Simulation summary

RhAuBi4 (C2/c)
functional: r2SCAN+rVV10
avg. Bader charge (Rh): -0.63 e
avg. Bader charge (Au): -0.66 e
avg. Bader charge (Bi): 0.32 e

rhombohedral Hf3Zr3TiN8 (R-3m)
functional: r²SCAN
avg. Bader charge (Hf): 2.22 e
avg. Bader charge (Zr): 2.09 e
avg. Bader charge (Ti): 1.98 e
avg. Bader charge (N): -1.86 e

tetragonal Mn2Au6Ga (P4_2/mnm)
functional: r²SCAN
avg. Bader charge (Mn): 1.05 e
avg. Bader charge (Au): -0.47 e
avg. Bader charge (Ga): 0.70 e

orthorhombic WRh2Zn2 (Cmmm)
functional: r²SCAN
avg. Bader charge (W): 0.83 e
avg. Bader charge (Rh): -0.63 e
avg. Bader charge (Zn): 0.22 e